Calculated properties

Within SevenNet-l3i5 (machine-learned potential), Sc₂TaNbRu₂Fe₂ (P4mm) (superlattice, 1/1 stacking) is found to have a volume of 15.5 Å³ per atom.

rock-salt CaTe (Fm3̄m) was studied in PBE+rVV10L, where its mean electron mass equals 0.35 electron masses.